Simulation summary

Task: estimate the CCSD(T)//ωB97X-D3(BJ) result for ion-pair production in the gas phase (e + C2H5F → C2H5⁺ + F⁻ + e) (parent molecule: fluoroethane) (remark: not checked against measurements).
Answer: 0 K thermochemical threshold energy 9.54 eV

Q: What does HSE06 give for C on S's site in free-standing monolayer 1T-HfS2 (remark: such values missed their lab check)?
A: The transition level ε(+1/+2) measured from the VBM is 0.38 eV, the transition level ε(+1/+2) measured down from the CBM is 1.80 eV and the ε(+2/+1) vs. vacuum is -6.68 eV.

Q: What does CCSD(T)//ωB97X-D3(BJ) give for electron-impact ion-pair formation of Y⁺ and I⁻ from gas-phase YI (remark: not checked against measurements; a ground state's spin is unsure)?
A: The 0 K thermochemical threshold energy is 6.85 eV.

Task: estimate the rev-vdW-DF2 with HSE06 band edges result for substitutional P on the Cd site (P_Cd) in zincblende CdS (No. 216) (with the pure elements as reservoirs) (remark: not checked against measurements).
Answer: formation energy with the Fermi level at midgap 2.33 eV and preferred defect charge q with the electron chemical potential at mid-gap 1 e